DD-PBE0 predicts that F occupying the oxygen site in a-InGaZnO$_4$ (at an O site originally bonded to In at 2.05 Å, In at 2.06 Å, In at 2.12 Å, Fermi level at the conduction band minimum, against ½F2 and ½O2) (remark: a learned potential made the glass; not checked against measurements; one site in one model; includes a lasting rearrangement of the glass) has a charged-state formation energy (q = -1) of 1.21 eV.

optB88-vdW//rev-vdW-DF2 predicts that CH3C adsorbed on Ru(0001) (remark: the same calculation in rev-vdW-DF2 missed its lab check) has a formation energy referenced to gas-phase CH$_4$ and H$_2$ of 0.83 eV.

RPBE//rev-vdW-DF2 predicts that Si adatom on the Mo(110) surface with an initial Si areal density of 16.9 nm⁻² (1.12 nm² cell) (remark: the same calculation in rev-vdW-DF2 missed its lab check on clean surfaces) has a formation energy referenced to gas-phase SiH$_4$ and H$_2$ of 0.35 eV and a weakening of adsorption relative to the clean surface (positive if weaker) of 1.23 eV.

RPBE//rev-vdW-DF2 gives the cyclo-CH(O)CH$_2$CH$_2$CHCHCH$_2$CH$_2$CH adsorption structure on Rh(211) (remark: the same calculation in rev-vdW-DF2 missed its lab check) a formation energy taking H$_2$O(g), CH$_4$(g) and H$_2$(g) as reference states of 9.64 eV.